{"compound": "gaseous Nb(NtBu)Br2", "system": "name: dibromo(tert-butylimido)niobium", "method": "ωB97M-V//ωB97X-D3(BJ)", "Nb 4d character of the vertically ionized orbital [%]": 74, "Nb 5s character of the vertically ionized orbital [%]": 18, "share of the vertical-ionization hole orbital not accounted for by the isolated atoms' occupied shells [%]": 4, "hole-orbital RMS radius (vertical ionisation) [Å]": 1.4}
{"compound": "gaseous Nb(SH)4", "system": "name: tetrakis(sulfanyl)niobium", "method": "ωB97M-V//ωB97X-D3(BJ)", "Nb 4d character of the vertically ionized orbital [%]": 81, "H 1s character of the vertically ionized orbital [%]": 8, "S 3p character of the vertically ionized orbital [%]": 6, "hole-orbital RMS radius (vertical ionisation) [Å]": 1.6}
{"compound": "gaseous Nb(OH)4", "system": "name: tetrahydroxoniobium", "method": "ωB97M-V//ωB97X-D3(BJ)", "Nb 4d character of the vertically ionized orbital [%]": 69, "O 2p character of the vertically ionized orbital [%]": 14, "Nb 5s character of the vertically ionized orbital [%]": 8, "share of the vertical-ionization hole orbital not accounted for by the isolated atoms' occupied shells [%]": 6, "hole-orbital RMS radius (vertical ionisation) [Å]": 1.4}
{"compound": "gaseous Nb(SH)2", "system": "name: bis(sulfanyl)niobium", "method": "ωB97M-V//ωB97X-D3(BJ)", "Nb 4d character of the vertically ionized orbital [%]": 56, "Nb 5s character of the vertically ionized orbital [%]": 34, "S 3p character of the vertically ionized orbital [%]": 5, "hole-orbital RMS radius (vertical ionisation) [Å]": 1.6}